Q: What does GFN1-xTB (tight binding) give for a neutral vacant silicon site (Va$_{Si}$) (next to 2 C) in Si$_{3}$CGe$_{2}$ in #8 (30-atom cell)?
A: The density of states within about 0.4 eV of the Fermi level is 0.373 states/eV per atom.

Q: What does LAK give for Li12Cl9IBr2 in C2/m?
A: The hole mass (harmonic mean over directions) is 0.873 m_e.